According to DFT-PBEsol, wurtzite ZnO with Zr on 4.17% of the cation sites and compensating vacancies on 4.17% of the cation sites (stress-free, one quasi-random Zn44Zr2O48 cell) (remark: not checked against measurements; the gap is narrow, which makes responses unsure) has a kt² of 5.6 %. At the DFT-r2SCAN level, Li-Ti co-doped wurtzite GaN with 8.33% Li and 16.7% Ti on the cation sites (stress-free, one quasi-random Ga36Ti8Li4N48 cell) (remark: not checked against measurements) shows a kt² of 2.8 %.